Simulation summary

According to HSE06//r2SCAN+rVV10, the removal of one surface atom as SiH2(g) on Si0.5Ge0.5(100)-(2×1):H surface (one H on each dimer atom) with 6.5 O per nm² then adsorbed (1.23 nm² cell) (remark: not checked against measurements; a rebuilt layer, which a real surface needn't reach; an upper bound; one random arrangement of the alloy) has a removal energy at the easiest site found, with any ligands taken from the surface of 4.56 eV.
According to PBEsol at r2SCAN's lattice, a silicon–nitrogen defect pair (Si_{Hf}–N_{O}) in ferroelectric orthorhombic hafnia (charge +1, at a 3-fold site of O, C1 symmetry, local vibrational mode: the 3rd highest of 3) (remark: its lab check passed, but had no case like this; may lie within the host's longitudinal optical band) has a harmonic frequency ω of 801 1/cm.
At the HSEsol level, a magnesium–calcium defect pair (Mg_{Ga}–Ca_{Ga}) in monoclinic gallium(III) oxide (in its lowest form at each charge) (remark: the pair may not be bound; the supercell may bias an open shell's anisotropy; not checked against measurements) shows a dE_f/dε_∥ ((001) biaxial strain, tension positive, charge state -1, EF = E_VBM) of -293 meV/% and a first derivative of the defect formation energy with respect to tensile strain, [100] uniaxial stress, q = -1, Fermi level pinned at the top of the valence band of -66 meV/%.
At the HISS + one-dimensional multiphonon theory with HSE06 coupling level, a hydrogen–vacancy defect pair (H_{i}–Vac_{Si}) in β-silicon nitride (space group P63/m) (net spin 1 μB at charge -2 and 0 μB at charge -3) (remark: one charge is never the lowest (negative U); from an extrapolated curve; other routes probably dominate; such values missed their lab check badly, and real capture can be far faster) shows a σp (direct multiphonon, 300 K, q = -3) of 3.5e-21 cm².
At the r2SCAN meta-GGA level, vacancy-assisted gallium migration in zirconium diboride (space group P6/mmm) (on Zr's site, paired with a vacancy of Zr, rich limits set by the pure elements or spontaneous vacancies, ignoring other compounds) (remark: this method missed its lab check; may not be converged with the cell's size; diffusion in real samples may be far faster) shows a diffusion activation energy at the equilibrium vacancy concentration under Zr-rich conditions of 9.44 eV and a diffusion activation energy at the equilibrium vacancy concentration under B-rich conditions of 6.24 eV.
At the rev-vdW-DF2 level, cyclo-CH2CH2CH2CH2CH2CH2CHCH adsorbed on Rh(100) (remark: this method missed its lab check on binding energies) shows a free energy of adsorption with harmonic vibrational contributions at 200 °C and 10 Pa of -0.56 eV, a free energy of adsorption with harmonic vibrational contributions at 300 °C and 10 Pa of -0.28 eV and a free energy of adsorption with harmonic vibrational contributions at 400 °C and 10 Pa of 0.00 eV.
According to optB88-vdW//rev-vdW-DF2, H2O_ad on the RhAl(110) facet terminated by both Al and Rh and already bearing Al(CH3) at a surface density of 6.9 nm⁻² (1.01 nm² cell) (remark: the same calculation in rev-vdW-DF2 missed its lab check on clean surfaces) has an E_ads (negative if bound) of -0.19 eV.
According to transition-state theory on r2SCAN+rVV10, an isolated Au adatom on Ru(0001) under 1.5% biaxial compressive strain (remark: not checked against measurements; the program warned about an electronic state; only a scale, as the barrier is under 3 kT) has a jump rate per path along the easiest diffusion direction at 250 °C of 9.9e+10 s⁻¹ and a jump rate per path along the easiest diffusion direction at 400 °C of 1.7e+11 s⁻¹.
According to HSE06 + one-dimensional multiphonon theory, Se on O's site in monoclinic ZrO2 (space group P21/c) (on the O site with 3 Zr neighbours at a mean 2.09 Å, net spin 1 μB at charge +3 and 0 μB at charge +2) (remark: it has rearranged away from the named sites; one charge is never the lowest (negative U); the host also self-traps holes; the repulsion is overstated; depends on where the coupling is taken; such values missed their lab check badly, and real capture can be far faster) has a σp (direct multiphonon, 300 K, q = +2) of 2.8e-20 cm², a σp (direct multiphonon, 150 K, q = +2) of 8.5e-22 cm², a σp (direct multiphonon, 450 K, q = +2) of 1.5e-19 cm², a nonradiative hole capture coefficient at 300 K, direct multiphonon emission, for a centre initially in charge state +2 of 1.8e-13 cm³/s and a local Arrhenius activation energy of the cross-section for capturing a hole at charge +2, near 300 K of 0.12 eV.
According to r2SCAN molecular dynamics, one impact of a neutral 25 eV Ar atom on amorphous SiO2 with surface densities of 2.1 OSi(CH3)3 per nm² and 2.1 OH per nm² (incident along the normal, on a line that passes 1.65 Å from H 1.5 Å above the top and 0.92 Å from O 1.2 Å below the top, slab at 0 K, depths below the host's highest atom, negative above it) (remark: one trajectory, not a mean; a learned potential made the glass) has a projectile depth after 1.2 fs of -3.97 Å, a projectile depth after 7.1 fs of -3.32 Å, a projectile depth after 13 fs of -2.67 Å, a projectile depth after 19 fs of -2.03 Å, a projectile depth after 25 fs of -1.38 Å and a projectile depth after 31.1 fs of -0.74 Å.
According to DFT-LDA, gallium-doped wurtzite ZnO (12.5% of the cation sites) with 6.25% compensating cation vacancies (stress-free, one quasi-random Zn39Ga6O48 cell, single domain) (remark: not checked against measurements) has a piezoelectric tensor element e33 of 1.35 C/m2, a piezoelectric tensor element e31 of -0.52 C/m2, a piezoelectric tensor element e15 of -0.46 C/m2 and a substrate-clamped piezoelectric coefficient (e31,f) of -1.21 C/m2.
According to r2SCAN meta-GGA, vacancy-assisted titanium migration in trimolybdenum silicide (space group Pm-3n) (on Mo's site, paired with a vacancy of Mo) (remark: not checked against measurements; activation energies built on it missed their lab check) has an Em (3D) of 3.24 eV and a maximum saddle-point energy of the dopant-moving jumps, with the lowest dopant–vacancy pair as zero of 3.07 eV.
At the HSE06 hybrid DFT level, a scandium–phosphorus defect pair (Sc_{Si}–P_{Si}) in 4H-silicon carbide (4H polytype, charge +1, spin 1/2, on the quasi-cubic site of Si and the quasi-cubic site of Si, about C1 symmetry, nucleus: Si with 4 C at 1.87 to 1.88 Å, 1.87 Å from the atom with the most spin) (remark: the isotropic part lacks core polarization) shows a ²⁹Si HFC Axx (principal value of smallest magnitude) of 25.3 MHz, an intermediate-magnitude principal value of the ²⁹Si hyperfine tensor of 26.6 MHz and a largest-magnitude principal component of A(²⁹Si) of 27.9 MHz.
At the r2SCAN on r2SCAN+rVV10 geometries level, an O atom (bonded to C and Ge) of intact adsorbed Ge(OMe)4 on clean (111) surface of copper (coverage 1.14 per nm²) (remark: at best metastable, as a reacted form is lower; the hole is probably overscreened in this small cell) shows a Bader charge of O with the core hole (hole charge included) of -0.70 e and a change in adsorbate Bader electron population from the ground state to the core-hole state (overestimates electron transfer) of 0.66.
According to HSE06 hybrid DFT, a nitrogen–hafnium defect pair (N_{O}–Hf_{La}) in hexagonal lanthana (space group P-3m1) (charge +1, spin 1/2, on the O site with 6 La at a mean 2.73 Å, about C1 symmetry, nucleus: N with 1 Hf at 2.32 Å, 1 O at 2.63 Å and 5 La at 2.65 to 3.28 Å, part of the defect and with the most spin) (remark: this charge is never the stable one) has a ¹⁴N isotropic hyperfine coupling constant of 17.0 MHz, a ¹⁴N anisotropic hyperfine constant b (A∥ = a + 2b) of 35.7 MHz, a ¹⁴N nuclear quadrupole coupling constant of 5.67 MHz, a quadrupole asymmetry parameter of 0.17, a Voronoi spin population of the atom of 0.852 electrons and a s-orbital spin population in the atom's PAW sphere of 0.017 electrons.
According to HSE06-D3(BJ)//r2SCAN+rVV10, the reaction Si-H* + InMe3 → Si-InMe2* + CH4 (ligand exchange on a hydrogen-ended surface) on Si(110), with one H on each top Si atom (1.25 nm² cell) (remark: its k-points omit Γ, so the gap may be too wide) has an energy of the slab's lowest unoccupied state relative to the vacuum level after reaction and removal of any gas-phase product of -2.96 eV.